Computed values

Q: What does HSE12 give for a Te-for-S substitution in S2 Se5 Y5 (space group C2/m) (1 out of 6)?
A: The DOS within ~0.4 eV of E_F is 0.128 states/eV per atom.

Task: estimate the PBEsol result for Bi1 Ca1 Mn1 O6 Sr1 (space group Cm).
Answer: DOS within ~0.4 eV of E_F 0.221 states/eV per atom, spin polarization near the Fermi level 16.11 %, maximum local spin moment 2.683 μ_B and enthalpy of mixing ΔH_mix from the C2/m end members Ca₂MnBiO₆ and Sr₂MnBiO₆ 5.342 meV per atom